Calculated properties

the gas-phase ion-pair dissociation e⁻ + CF₃CN → CF₂CN⁺ + F⁻ + e⁻ (parent molecule: trifluoroacetonitrile) was studied in r2SCAN-D4//ωB97X-D3(BJ) (remark: not checked against measurements), where its thermochemical threshold energy at 0 K equals 11.08 eV.
Within HSE06 on r2SCAN geometries, a Ga atom (bonded to 4 O; 3.46 Å from the defect) at an O vacancy (charge 0; the missing O was bonded to 2 In and 1 Zn; nearest metals Zn at 1.7 Å, In at 1.8 Å, In at 2.2 Å, Zn at 2.7 Å and Zn at 3.1 Å) in am-InGaZnO₄ (remark: such values missed their lab check; a learned potential made the glass) is found to have a quadrupole coupling C_Q of ⁷¹Ga of 13.9 MHz.